Formula  Space group  System  Method  Result
SrRhPt (011)  Imma  Sr termination above Rh$_2$Pt  r²SCAN  work function 1.69 eV
Al$_{12}$Si (100)  Im-3  4 Al termination above Al$_4$Si  r²SCAN  tensile surface stress averaged over directions 1.4 N/m